First-principles data

Task: estimate the r2SCAN+rVV10 result for Sc$_2$GeTe (R3m).
Answer: formation energy per atom -1.1 eV atom⁻¹

Task: estimate the r2SCAN+rVV10 result for CdAlBiTe (Pmn2$_1$).
Answer: V/N 33 A^3/atom

Q: What does HSEsol give for Be$_7$ZnSn$_8$Sb$_{16}$ (I-4)?
A: The magnetization M is 0.0 μB per atom.

Task: estimate the r2SCAN meta-GGA result for CaZn$_{10}$Al$_2$(111) (Fmmm).
Answer: surface energy 0.8 J m⁻²

Q: What does DFT-LDA give for MgTa2N3 (P63/mcm)?
A: The G is 227 GPa and the modulus of elasticity is 547 GPa.

Task: estimate the r2SCAN meta-GGA result for Zr$_6$PtGa(111) (Pm-3).
Answer: r2SCAN molecular adsorption energy of H$_2$S -1.01 eV

Q: What does r2SCAN meta-GGA give for BaSr$_3$Sn$_4$O$_{12}$ (Pm)?
A: The V/N is 14 A^3/atom.

Q: What does r2SCAN+rVV10 give for Fe3Co (P4/mmm)?
A: The V/N is 11 A^3/atom.

Task: estimate the DFT (PBEsol) result for Ca$_5$Ni$_2$Sb (I4/mcm).
Answer: magnetization M 0.0 μB per atom

Task: estimate the r2SCAN meta-GGA result for LiLaSb2 (P4/nmm).
Answer: density ρ 6.01 g cm⁻³, formation energy ΔE$_{cp}$ relative to the most competing phases -28 meV/atom, cohesive energy per atom 3.71 eV atom⁻¹ and electronic density of states at the Fermi level N(E$_F$) 0.18 per eV per atom

Q: What does r2SCAN meta-GGA give for interstitial Be in BaSrO2 (R-3m) (remark: may include the filling of a band, with the framework broken)?
A: The binding energy of a single interstitial Be atom is -1.96 eV.

Q: What does HSE06 hybrid DFT give for HgInPSe (Pmn21)?
A: The theoretical energy gap is 0.7 eV.

Q: What does r2SCAN meta-GGA give for Zr$_{10}$Hg$_3$Sb$_3$ (P-62m)?
A: The incompressibility is 116 GPa.

Q: What does r2SCAN meta-GGA give for monoclinic Y$_2$MoO$_6$?
A: The self-trapped hole (STH) level above E$_v$ is 1.62 eV and the self-trapping energy for holes is 0.549 eV.

Task: estimate the r2SCAN, against HSE06's band edges result for Ti on V's site in BaV8O21 (P-1).
Answer: donor ionization energy 1.16 eV, energy of the defect's acceptor level (E$_{VBM}$ = 0) 1.26 eV, energy separation between the deepest defect level and the nearest band edge 1.16 eV, defect emission peak energy 0.65 eV and classical carrier capture barrier ΔE$_b$ 0.11 eV

Task: estimate the r2SCAN+rVV10 result for the (01-12) surface of CaCN2 (R-3m).
Answer: valence band maximum below the vacuum level 4.8 eV

Task: estimate the r2SCAN meta-GGA result for ScZrO$_2$ (R-3m) (without spin polarization).
Answer: density ρ 6.03 g cm⁻³, cohesive energy per atom 6.70 eV atom⁻¹ and electronic density of states at the Fermi level N(E$_F$) 0.413 per eV per atom

Task: estimate the r2SCAN meta-GGA result for interstitial Ni in Sc$_8$C$_4$N (R-3m).
Answer: change in total cell magnetisation on addition of one nickel atom -3.79 μB

As measured, Ti3Al (P63/mmc) has a density of 4.2 g/cm³.
Task: estimate the DFT (PBEsol) result for Ti3Al (P63/mmc).
Answer: density ρ 4.39 g cm⁻³, formation energy ΔE$_{cp}$ relative to the most competing phases -45 meV/atom and electronic density of states at the Fermi level N(E$_F$) 0.58 per eV per atom

In the lab, PbMoO4 (I41/a) shows a formation enthalpy of -1051.9 kJ/mol (wulfenite, 298.15 K).
Task: estimate the r2SCAN meta-GGA result for wulfenite (lead molybdate) (I4$_1$/a).
Answer: formation energy per atom -2.0 eV atom⁻¹

Task: estimate the r2SCAN meta-GGA result for the (100) surface of K3PdHg2 (Pnma).
Answer: work function 2.5 eV

Task: estimate the r2SCAN meta-GGA result for Y$_8$Rh$_5$C$_{12}$ (C2/m).
Answer: V/N 15 A^3/atom

Task: estimate the r2SCAN meta-GGA result for Sm3TaO7 (C2221).
Answer: density ρ 7.93 g cm⁻³ and formation energy ΔE$_{cp}$ relative to the most competing phases -30 meV/atom

Task: estimate the DFT (PBEsol) result for ScHf$_4$TaGe$_4$(121) (P4/m).
Answer: surface energy 1.8 J m⁻²